{"formula": "ruthenium palladium germanide (RuPdGe2)", "sg": "P21, No. 4", "xc": "PBEsol", "calculated E_gap [eV]": 0.00}
{"formula": "α-FeF3", "case": "+3% biaxial (0001) strain at constant perpendicular cell length", "xc": "PBE", "average distance from each atom to its closest neighbor [Å]": 1.964, "shortest Fe–neighbor distance in the first coordination shell [Å]": 1.964, "d_max from Fe to its first coordination shell [Å]": 1.964}
{"formula": "NbOBrI", "case": "nanosheet", "xc": "PBEsol", "lattice constant a [Å]": 3.860, "lattice parameter b [Å]": 7.274, "average distance from each atom to its closest neighbor [Å]": 2.286, "separation of the outermost nuclei along the surface normal [Å]": 4.176, "shortest I–neighbor distance in the first coordination shell [Å]": 2.859, "d_max from I to its first coordination shell [Å]": 2.859}
{"formula": "NiAl2", "sg": "P-3m1", "xc": "r2SCAN", "lowest optical phonon frequency at Γ (imaginary shown as negative) [1/cm]": 176.6}
{"formula": "lanthanum bismuth scandium oxide (LaBiSc2O6)", "sg": "R32, No. 155", "xc": "PBE", "calculated E_gap [eV]": 1.83}
{"formula": "Au-Ag-Zn compound AuAgZn6", "sg": "R-3m, No. 166", "xc": "PET-OMAD-S (machine-learned potential)", "lowest optical phonon frequency at Γ (imaginary shown as negative) [1/cm]": 10.04}
{"formula": "HgSbSe2", "sg": "R-3m, No. 166", "xc": "WC", "DOS within ~0.2 eV of EF [states/eV per atom]": 0.475, "Fermi-surface average of vF [10⁵ m/s]": 7.344}
{"formula": "L12 Ni3Mn", "case": "+1% biaxial (111) strain at constant perpendicular cell length", "xc": "PBEsol", "DOS within ~0.2 eV of EF [states/eV per atom]": 1.109, "spin polarization near EF [%]": 7.67, "maximum local spin moment [μ_B]": 3.111, "E_strained − E_unstrained [meV/atom]": 3.153, "average of the two in-plane principal stresses (tension taken as positive) [GPa]": 4.774, "experimental value": "unstrained Ni3Mn (Pm-3m): ordered moment = 3.15 μB (for Mn, atomically ordered alloy, approximate value)"}
{"formula": "In3Ga2AlP6", "sg": "Cm", "case": "on the lattice of In3Ga2AlAs6", "xc": "r2SCAN", "calculated direct band gap [eV]": 0.632}
{"formula": "vanadium tungsten molybdenum silicide (VW2MoSi8)", "sg": "Cmmm, No. 65", "xc": "PET-OMat-S (machine-learned potential)", "mean atomic volume [Å3/atom]": 13.5}
{"formula": "NiCu", "sg": "P-6m2", "xc": "vdW-DF-C09", "remark": "doubtful: it includes the strain energy of another functional's geometry", "E_f [eV per atom]": 0.03}
{"formula": "hcp Mg", "case": "-2.4% biaxial (11-20) strain at constant perpendicular cell length", "xc": "PBEsol", "remark": "doubtful", "DOS within ~0.2 eV of EF [states/eV per atom]": 0.369}